Task: estimate the r2SCAN with semicore states result for an O atom (bonded to 1 In, 1 Ga and 1 Zn at 1.85 to 2.04 Å) in amorphous InGaZnO4 of low density (4.75 g/cm³) (defect-free, quenched sample 4) (remark: such values missed their lab check; a learned potential made the glass).
Answer: nuclear quadrupole coupling constant C_Q of ¹⁷O 3.21 MHz